| formula | case | theory | a [Å] | mean dopant–neighbour distance over the 6 closest atoms [Å] | relative change in volume per atom [%] |
|---|---|---|---|---|---|
| spinel silicon nitride | Mg on the Si site (6-fold site), 16.7% Mg | DFT-r2SCAN | 7.858 | 2.026 | 5.007 |